Simulation summary

Crystal & Space group & Theory & Reflectance at 450 nm [%] & Reflectance at 550 nm [%] & Reflectance at 633 nm [%] & Reflectance at 650 nm [%] \\
\hline
tetragonal MnSbO$_4$ & #109 & r2SCAN+U & 15 & 13 & 15 & 15 \\
tetragonal La$_2$Pd$_3$ZnGa$_4$ & #115 & DFT (r2SCAN) & 50 & 57 & 65 & 64 \\
tetragonal La$_2$Y$_2$CBi$_2$ & #139 & r2SCAN+rVV10 & 38 & 36 & 32 & 31 \\
orthorhombic Sc$_2$Ru$_2$Al & #71 & DFT (r2SCAN) & 54 & 55 & 56 & 55 \\